Calculated properties

crystal, method, remark, result
LuPO4(110)/LaNbO4(010) interface, r2SCAN+rVV10, -, separation work 1.14 J m-2; shortest nearest-neighbour distance across the interface 2.14 Å; interfacial dipole shift 0.99 eV
Rh(111)/rutile-structured SnO2(101), r2SCAN+rVV10, this method failed a lab check: a work of adhesion's change between two substrates, ideal work of separation (W_sep) 2.18 J m-2; W_ad (capped at 2γ_metal) 2.18 J m-2; wetting angle θ 100 °
Cr(110)/Ti-terminated 312 MAX-structured Ti3AlC2(0001), r2SCAN+rVV10, -, ideal work of separation (W_sep) 4.22 J m-2; W_ad (capped at 2γ_metal) 4.22 J m-2; vertical distance across the interface 2.44 Å
Bi(0001)/NdZn(111) interface, r2SCAN+rVV10, -, separation work 1.89 J m-2; shortest nearest-neighbour distance across the interface 2.88 Å; ΔΦ (Bi relative to NdZn) 1.53 eV
Re(0001)/In2O3(110) (bixbyite type), r2SCAN+rVV10, this method failed a lab check: a work of adhesion's change between two substrates, ideal work of separation (W_sep) 2.25 J m-2; W_ad (capped at 2γ_metal) 2.25 J m-2; wetting angle θ 107 °
BaNb7O9(001)/V5Si3(100) interface, r2SCAN+rVV10, -, separation work 2.40 J m-2; shortest nearest-neighbour distance across the interface 1.94 Å; ΔΦ (BaNb7O9 relative to V5Si3) -0.74 eV
P-62m Pt2Ge(10-10) on Aea2 Si2CN4(100), r2SCAN+rVV10, this method failed a lab check: work of separation, separation work 1.50 J m-2
BAs(110)/ferroelectric orthorhombic HfO2(100) interface, r2SCAN+rVV10, -, separation work 1.13 J m-2; shortest nearest-neighbour distance across the interface 1.44 Å; interfacial dipole shift 0.92 eV